| Compound | Symmetry | Case | Method | Result |
|---|---|---|---|---|
| ZnTiO$_3$ (zinc metatitanate) | P$\bar{1}$ | - | GGA-PBEsol | lattice parameter a 3.166 angstrom; unit-cell edge length b 5.813 angstrom; cell parameter along the c axis 6.601 angstrom |
| zinc-blende Si$_{0.5}$Ge$_{0.5}$ | - | Al at the Si position, substitution level 1/16 | r²SCAN | lattice parameter a 5.555 angstrom; average distance from the impurity site to the 4 nearest atoms 2.448 angstrom; ΔV$_{atom}$/V$_{atom}$ 0.586 % |